Simulation summary

When Ag2Cu3 intermetallic in I4/mmm is calculated with DFT (PBEsol), the elastic stiffness c33 is 148.2 GPa, the elastic stiffness c44 is 74.93 GPa, the VRH Poisson's ratio is 0.386, the vL (polycrystal) is 4.354 km s⁻¹, the polycrystalline transverse sound velocity is 1.875 km s⁻¹ and the Debye temperature from elastic wave velocities is 264.9 K.
We ran HSE06 hybrid DFT on a (101)-oriented film of Ti5Sb3 (titanium antimonide) (thickness ~7 Å, Hf replacing the outermost Ti atoms) and found that its calculated energy gap is 0.0 eV.
When the (10-10) surface plane of Hf6CuTe2 (hafnium copper telluride) in P-62m (thickness t = 6.5 Å) is calculated with vdW-DF3-opt1, the density of electronic states g(E) within roughly 0.2 eV on either side of the Fermi level is 1.421 states/eV per atom.
We ran r2SCAN meta-GGA on Ni(Pd) (next to 2 Ga, 2 In and 7 Pd) in Pd8InGa2 intermetallic in Immm (1 in every 24 substituted) and found that its density of electronic states g(E) within roughly 0.4 eV on either side of the Fermi level is 0.433 states/eV per atom.
When a neutral O interstitial in MgSc2Zn in P4/mmm (32-atom cell) is calculated with DFT (PBEsol), the density of electronic states g(E) within roughly 0.4 eV on either side of the Fermi level is 0.869 states/eV per atom.
When Zr2NiGeSi in C2/m is calculated with r2SCAN meta-GGA, the formation energy is -0.9 eV/atom.
When CaLaSi2 (calcium lanthanum silicide) in Cmcm is calculated with MACE-MPA-0 (machine-learned potential), the shear modulus (VRH average) is 41.57 GPa, the modulus of elasticity (Hill average) is 100.0 GPa, the VRH Poisson's ratio is 0.203, the vL (polycrystal) is 5.316 km s⁻¹, the polycrystalline transverse sound velocity is 3.245 km s⁻¹ and the Debye temperature from elastic wave velocities is 366.2 K.
We ran TASK on the (110) surface plane of RbKNaSb (rubidium potassium sodium antimonide) in F-43m (thickness t = 14.4 Å) and found that its valence band maximum below the vacuum level is 1.7 eV.